{"compound": "monoclinic cesium yttrium diphosphate (CsYP2O7)", "space_group": "P21/c", "method": "r²SCAN", "frequency of the strongest IR mode [1/cm]": 1127, "IR intensity of the most intense mode [km/mol]": 1375, "total IR intensity [km/mol]": 8198, "highest polar LO phonon frequency [1/cm]": 1228}
{"compound": "tetragonal Ti2Ca2BaH14", "space_group": "I4/mmm", "system": "calculated at 600 K", "method": "r²SCAN", "ω at 50% κ_ph accumulation [1/cm]": 65, "ω at 90% κ_ph accumulation [1/cm]": 185}
{"compound": "trigonal GaBaPO", "space_group": "P3m1", "method": "r²SCAN", "phonon free energy at 50 K [meV/atom]": 41, "phonon free energy at 100 K [meV/atom]": 37, "phonon free energy at 200 K [meV/atom]": 20, "phonon free energy at 298 K [meV/atom]": -7, "phonon free energy at 600 K [meV/atom]": -131, "phonon free energy at 1000 K [meV/atom]": -353}
{"compound": "half-Heusler RuNbSb", "space_group": "F-43m", "method": "r²SCAN", "largest longitudinal piezoelectric stress constant [C/m2]": 1.70, "highest longitudinal piezoelectric charge constant d [pC/N]": 11.8, "max. piezo charge constant d (shear mode) [pC/N]": 20.5, "absolute hydrostatic piezoelectric constant d_h [pC/N]": 0.0, "maximum g_33 over all directions [mV m/N]": 34.9, "(k_t²)_max [%]": 3.3}
{"compound": "wurtzite aluminum monophosphide", "space_group": "P63mc", "method": "r²SCAN", "highest polar LO phonon frequency [1/cm]": 498, "measured": "AlP (F-43m): zone-centre LO phonon = 61.9 meV"}
{"compound": "monoclinic PuSr2NaO6", "space_group": "P21/c", "method": "r²SCAN", "√⟨u_a²⟩ of Na at 298 K [Å]": 0.103, "RMS atomic displacement (Na, b axis, 298 K) [Å]": 0.100, "u_rms,∥c(Na, 298 K) [Å]": 0.097, "√⟨u_a²⟩ of Sr at 298 K [Å]": 0.092, "RMS atomic displacement (Sr, b axis, 298 K) [Å]": 0.092, "u_rms,∥c(Sr, 298 K) [Å]": 0.095}
{"compound": "tetragonal ZrPbO4", "space_group": "I41/a", "method": "r²SCAN", "remark": "has imaginary modes", "most imaginary phonon frequency [1/cm]": -47, "phonon cut-off frequency ν_max [1/cm]": 683}
{"compound": "triclinic FeSi4As4", "space_group": "P1", "method": "r²SCAN", "remark": "signs depend on the cell's orientation", "Pockels coefficient r22 [pm/V]": 0.06, "Pockels coefficient r43 [pm/V]": -0.06, "Pockels coefficient r13 [pm/V]": 0.02, "Pockels coefficient r51 [pm/V]": 0.01, "Pockels coefficient r42 [pm/V]": 0.01, "Pockels coefficient r61 [pm/V]": -0.01}
{"compound": "orthorhombic GaCsH4", "space_group": "Pnma", "method": "r²SCAN", "low-frequency dielectric constant": 5.6}
{"compound": "SrLaON", "space_group": "Pmma", "method": "r²SCAN", "rms atomic displacement of strontium per Cartesian direction at 0 K [Å]": 0.040, "rms atomic displacement of lanthanum per Cartesian direction at 0 K [Å]": 0.035, "rms atomic displacement of oxygen per Cartesian direction at 0 K [Å]": 0.064, "rms atomic displacement of nitrogen per Cartesian direction at 0 K [Å]": 0.064}
{"compound": "orthorhombic Ni3Ta2S8", "space_group": "Pbam", "system": "calculated at 600 K", "method": "r²SCAN", "median mean free path Λ of thermal energy carriers [nm]": 48, "median velocity of the phonons responsible for heat conduction [km s⁻¹]": 2.4, "median phonon lifetime (heat-carrying modes) [ps]": 16}
{"compound": "tetragonal NpNa4O5", "space_group": "I4/m", "method": "r²SCAN", "phonon cut-off frequency ν_max [1/cm]": 681, "phonon band centre [1/cm]": 292, "θ_D (from mean phonon frequency) [K]": 561, "widest phononic band gap [1/cm]": 0, "vibrational energy at 0 K [meV/atom]": 54.4, "isochoric specific heat capacity (298 K) [kJ/(kg K)]": 0.507}
{"compound": "BaVO3", "space_group": "Pm-3m", "method": "r2SCAN+U", "saturation magnetization [T]": 0.19, "spin polarization ratio at the Fermi level [%]": 100}
{"compound": "rhombohedral Ru3Zr2Sb2", "space_group": "R3m", "system": "electron transport", "method": "HSE06 + SOC", "maximum power factor divided by relaxation time at 300 K [×10¹⁰ W/(m K² s)]": 44, "maximum power factor divided by relaxation time at 600 K [×10¹⁰ W/(m K² s)]": 52, "maximum power factor divided by relaxation time at 900 K [×10¹⁰ W/(m K² s)]": 52}
{"compound": "WAl5", "space_group": "P6322", "system": "W 4f7/2 core level", "method": "HSE", "binding energy E_B (E_F = 0) [eV]": 30.65}
{"compound": "Cu2ZnSiSe2S2", "space_group": "C2", "system": "at 300 K", "method": "r²SCAN", "third-order force as a percentage of the second-order force for classical thermal displacements": 20, "four-phonon percentage of the total scattering rate of heat-carrying phonons": 11, "off-diagonal contribution to lattice thermal conductivity in percent": 2}